Simulation summary

## B20 CoSi
RPBE//rev-vdW-DF2 results
ΔHf(298 K), harmonic approximation: -0.552 eV atom⁻¹

## 4H-SiC, oxygen-nitrogen pair (O_i–N_i), 4H polytype, charge state -1, point group Cs
HSE06 at r2SCAN's lattice results
N-C bond distance at the defect site: 1.413 angstrom
O-C bond distance at the defect site: 1.415 angstrom

## atomic Si adsorbed on Si-terminated CoSi2(111)
rev-vdW-DF2 results
nearest-neighbor distance from adsorbate Si to surface Si: 2.55 angstrom
minimum bond length from adsorbed-species silicon to surface cobalt: 2.76 angstrom

## a free-standing (001) film of 6 cation layers cut from monoclinic (P21/c) HfO2, 2×1 cell, bare
HSE06 on r2SCAN+rVV10 geometries results
remark: this method missed its lab check; the k-mesh can miss a band edge
IP (bulk VBM, average of both sides): 8.50 eV

## Ga1 N1, titanium substituting for gallium (Ti_Ga), q = +1
DFT-PBEsol results
remark: from a small supercell, whose images affect the defect strongly
Ti–N distance to the 4 nearest N neighbors: 1.93 angstrom
force constant k of the Ti–N stretch (4 nearest N atoms): 12.0 eV/Å²

## hydrogen interstitial defect in amorphous In-Ga-Zn oxide of metal composition In:Ga:Zn = 3:2:1, EF − E_CBM = 0, Δμ = 0 with respect to ½H2
HISS results
remark: a learned potential made the glass; the activation energy is too high, to judge by measurements
standard deviation over samples of the lowest formation energy plus long-range migration barrier, charge +1: 0.13 eV

## thermal ALD of MoSi2 on Si-terminated tetragonal MoSi2(112) from Mo(N(CH3)2)4, then SiHCl3, then H2, doses: 10 Pa for 2 s then 100 Pa for 10 s then 100 Pa for 10 s, with 5 s purges
a mean-field microkinetic model on optB88-vdW//rev-vdW-DF2 (worse than guessing on published processes) results
remark: this model missed its lab check; growth from the precursor alone may be false; the model has no sink for the precursor's carbon, so any that stays limits growth; no growth of MoSi2, with solid Si3N4 favoured; that may be false, as this functional puts deposition too far uphill
net Mo GPC at 100 °C: 0.00 atoms/nm²
net Si GPC at 100 °C: 0.00 atoms/nm²

## fluorine interstitial defect in amorphous In-Ga-Zn oxide of metal composition In:Ga:Zn = 2:1:1, site occupied as fluoride at defect charge -1, F sitting 2.15 and 2.24 Å from two In cations and 2.23 Å from one Zn, electron chemical potential at the CBM, ½F2 reference state
DFT-r2SCAN results
remark: a learned potential made the glass; not checked against measurements; one site in one model
formation energy at charge -1: -3.06 eV

## Mn-for-Cu substitution at the metastable Σ5 (310)[001] STGB of θ-CuAl2, A = 0.91 nm² per solute
DFT-PBEsol results
remark: not checked against measurements
minimum segregation energy over all sites, relative to a substitutional site in bulk CuAl2 (negative if bound): -0.05 eV

## amorphous In-Ga-Zn-O (In:Ga:Zn = 3:1:2), O atom (bonded to 1 In, 1 Ga and 2 Zn at 1.83 to 2.52 Å), quenched sample no. 4, free of defects
HSE06 on r2SCAN geometries results
remark: such values missed their lab check; a learned potential made the glass
¹⁷O quadrupole coupling constant (C_Q): 2.69 MHz

## Mn at the Σ9 symmetric tilt GB in fcc Cu with boundary plane (221) and tilt axis [1-10], substitutional solute on the Cu site, 1.3 atoms nm⁻²
DFT-r2SCAN results
minimum Mn–Cu separation: 2.41 angstrom
manganese solute charge by Bader partitioning: 0.77 e
Δδn (normal expansion, relative to clean GB): 0.02 angstrom
magnetic moment of the Mn impurity: 4.03 Bohr magnetons

## *SiCl3CH3 → *SiCl2CH3 + *Cl on NiSi2(111) (Si-terminated)
RPBE//rev-vdW-DF2 results
remark: not checked against measurements
energy change of the surface reaction, each species adsorbed on its own: -0.62 eV

## ScPd (Pm-3m)
DFT-PBEsol results
remark: not checked against measurements
(ħω_p)²: 44.1 eV²

## Ni1 Si1 (Pnma), randomly located nickel vacancy defects (V_Ni), 12.0 defects per 100 lattice sites, i.e. 24% of the Ni sublattice
DFT-PBEsol results
remark: a cell changed shape, which a film might not allow
d_min(Ni–Ni): 2.48 angstrom
shortest Ni–Si distance: 2.18 angstrom
d_min(Si–Si): 2.39 angstrom

## amorphous InGaZnO4, Ga atom (with a share of the trapped electrons; neighbours O at 1.92, 1.97 and 1.98 Å; nearest metal Ga at 2.60 Å; 2.16 Å from the defect) at an O vacancy holding one H (charge -1; as H on metal; the missing O was bonded to 1 In, 1 Ga and 1 Zn; nearest metals Zn at 2.0 Å, In at 2.1 Å, Ga at 2.2 Å, Ga at 2.6 Å and Ga at 2.9 Å)
r2SCAN ΔSCF results
remark: not checked against measurements; a learned potential made the glass; it may ionize in a larger cell; metals trap two of the electrons, and in HSE06 such forms are almost never as stable as charge +1; without the cell's charged background, about 0.2 eV higher per unit of positive charge
Ga 2p chemical shift in binding energy, referenced to the average of all Ga sites in the defect-free film: -0.69 eV

## scission by HF(aq) with HCl(aq) of the Si–N bond in the SiF3-N(SiH3)2 cluster model of SiN_x, associative route in 1 M pre-associated etchant with 3 extra explicit solvent waters
PBE0-D3(BJ)/SMD//B3LYP-D4 results
remark: this method missed its lab check
ΔG(INT3, adduct) vs. separated reactants at 25 °C: -1.2 kJ/mol
ΔG(TS4) vs. separated reactants (Si–N cleavage, 25 °C): 7.3 kJ/mol
ΔG(separated reactants → product complex) at 25 °C: -31.0 kJ/mol

## the gas-phase reaction Si3H8 → SiH(SiH3)2 + H
a collision-limit estimate on ωB97M(2)//PBE0-D3(BJ) results
remark: not checked against measurements
log10 of the upper-bound first-order rate constant (s⁻¹) in the high-pressure limit at 200 °C: -23.1
log10 of the upper-bound first-order rate constant (s⁻¹) in the high-pressure limit at 300 °C: -16.1
log10 of the upper-bound first-order rate constant (s⁻¹) in the high-pressure limit at 400 °C: -11.1

## gas-phase reaction SiH3(OPh) → SiH2 + phenol
ωB97M(2)//PBE0-D3(BJ) results
remark: not checked against measurements
298 K reaction enthalpy: 309.9 kJ/mol

## Si(OCH3)3(CH2CH2CH3)···Si(O)(OSiH3)3 reactant complex on the gas-phase pathway to Si(OCH3)3(CHCH2CH3) + Si(OH)(OSiH3)3, doublet; second reactant: a molecular model of a non-bridging oxygen, which is an Si-O radical; surface modeled: silica
ωB97X-D3(BJ) results
S − S(separated reactants) at 298 K and 1 bar: -231.1 J/(mol K)
sum of Hirshfeld atomic charges Σq over the fragment from reactant 1: 0.13 e
sum of atomic spin populations over the first reactant: 0.07

## amorphous Si3N4 with 4.3 NH2 and 4.3 NH per nm², carrying the product of N-H* + MoOF4 → N-MoOF3* + HF, reaction MoOF3* + H2 → MoHOF2* + HF, 1.16 nm² cell
r2SCAN+rVV10 results
remark: its edge-sharing tetrahedra may be unusually reactive; one patch of a glass that a learned potential made; the slab has a lower form
Mo-H distance of the bond formed in the reaction, in the product geometry: 1.72 angstrom

## gaseous BMe2(iPr), name: isopropyldimethylborane
ωB97M-V//ωB97X-D3(BJ) results
weight of C-centered 2p orbitals in the vertical-ionization hole orbital: 60 %
weight of H-centered 1s orbitals in the vertical-ionization hole orbital: 20 %
weight of B-centered 2p orbitals in the vertical-ionization hole orbital: 16 %
r.m.s. radius of the orbital that loses an electron on vertical ionisation: 1.9 angstrom

## amorphous In-Ga-Zn oxide (In:Ga:Zn = 10:1:1), In atom (bonded to 5 O; 2.79 Å from the defect) at an O vacancy holding one H (charge +1; as H on metal; the missing O was bonded to 3 In; nearest metals In at 1.9 Å, In at 2.2 Å, In at 2.8 Å, In at 3.3 Å and In at 3.6 Å)
LAK on r2SCAN geometries results
remark: such values missed their lab check, which had only other elements; a learned potential made the glass
¹¹⁵In quadrupolar coupling constant C_Q: 310 MHz

## Zn-doped m-ZrO2 (P21/c), 9.38 cat% Zn, with 4.69% compensating O vacancies, σ = 0, single SQS configuration, Zr29Zn3O61
DFT-r2SCAN results
remark: not checked against measurements
mean high-frequency relative permittivity: 4.72

## O-substituted wurtzite AlN (anion-site fraction 6.25%) with compensating cation vacancies (cation-site fraction 2.08%), (0001) film at -1% biaxial strain, Al47N45O3 cell, single domain
DFT-r2SCAN results
remark: not checked against measurements
elastic constant C11: 408 GPa
elastic constant C12: 147 GPa
elastic constant C13: 104 GPa
elastic constant C33: 393 GPa
elastic constant C44: 114 GPa

## Si2 Ti1 (Fddd), free-standing (111) slab, 1.98 nm thick,, 32-atomic-layer slab, Si termination on both sides, each truncated 0.28 Å above the underlying Si layer, current in the [10-1] direction at 300 K, axes chosen so that a < b < c
PBEsol on rescaled r2SCAN geometries results
remark: not checked against measurements; partly reconstructed from the ideal cut
ballistic conductance per unit width: 10.8 G₀/nm
ballistic conductance per unit cross-sectional area: 0.423 ×10¹⁵ S/m²
ballistic conductance per unit area relative to bulk: 0.723
conductivity relative to bulk at the same constant relaxation time: 0.436

## gaseous SnCl2(NMe2)2, name: dichlorobis(dimethylamido)tin
binary-encounter-Bethe (BEB) theory on Hartree-Fock orbitals with an ωB97M-V threshold results
remark: not checked against measurements
maximum total electron-impact ionization cross section: 24.2 Å²
electron kinetic energy at the ionisation cross-section peak (E_peak): 74 eV

## the gas-phase ion-pair formation e⁻ + PdMe2 → PdMe⁺ + CH3⁻ + e⁻
ωB97M-V//ωB97X-D3(BJ) results
remark: not checked against measurements
thermodynamic threshold energy at 0 K: 9.79 eV

## Al1 N1, mercury substituting for aluminum (Hg_Al), overall spin moment 2 μB when the defect charge is +1, 1 μB when it is 0
HISS + one-dimensional multiphonon theory with HSE06 coupling results
remark: from an extrapolated curve; other routes probably dominate; such values missed their lab check badly, and real capture can be far faster
direct multiphonon-emission cross section for valence-band hole capture at room temperature, q = 0: 1.8e-17 cm²

## gas-phase dissociative electron attachment e⁻ + SiH3(hmds) → SiH2(hmds)⁻ + H, hmds: bis(trimethylsilyl)amido
PBE0-D3(BJ)//ωB97X-D3(BJ) results
remark: not checked against measurements
thermodynamic threshold energy at 0 K: 2.34 eV

## Zn-doped polar orthorhombic ZrO2 (Pca2₁) with Zn on 3.12% of cation sites and charge-compensating vacancies on 1.56% of O sites, (111) growth plane, +2% biaxial strain, disorder represented by a single quasi-random Zr31ZnO63 supercell
HSE06 on r2SCAN+rVV10 geometries results
remark: not checked against measurements
theoretical E_gap (counting any defect levels): 5.04 eV

## Cu2O(100) with 5.6 bridging OH/nm² (model of native copper oxide), reaction OH* + BuSH → SBu* + H2O (BuSH = butanethiol), surface cell area 1.43 nm², p = 10 Pa
transition-state theory on HSE06-D3(BJ)//r2SCAN+rVV10 results
remark: r2SCAN+rVV10 missed its lab check on sticking probabilities
Arrhenius activation energy Ea with the adsorbed state as initial state, T = 250 °C: 0.61 eV
lg(k/s⁻¹) for the reaction starting from the adsorbed state, 250 °C: 6.6
decadic logarithm of the reverse reaction rate constant, k in s⁻¹, at 250 °C: 7.9
log10 of the reaction probability per impingement at T = 250 °C: -3.4

## gas-phase reaction Si(NCO)(NMe2)3 → Si(NMe2)3 + NCO
a collision-limit estimate on ωB97M(2)//PBE0-D3(BJ) results
remark: not checked against measurements
log10 of the upper-bound first-order rate constant (s⁻¹) in the high-pressure limit at 200 °C: -40.0
log10 of the upper-bound first-order rate constant (s⁻¹) in the high-pressure limit at 300 °C: -29.6
log10 of the upper-bound first-order rate constant (s⁻¹) in the high-pressure limit at 400 °C: -22.4